1. the gas-phase ion-pair formation e⁻ + MoMeF → MoMe⁺ + F⁻ + e⁻: ωB97M-V//ωB97X-D3(BJ) (remark: not checked against measurements) thermochemical threshold energy at 0 K 9.05 eV